cluster of 4 W atoms on the bare (0001) surface of α-Al2O3, energetically best mounded or standing shape by r2SCAN+rVV10 => closest W···W contact within the cluster 2.42 Å, distance to the nearest surface O atom 2.17 Å, cluster charge by Bader (QTAIM) partitioning 0.60 e, cluster-projected net spin moment, Hirshfeld scheme 0.0 μB, adhesion energy from a single-point free-cluster reference at the supported geometry (positive if bound) 6.83 eV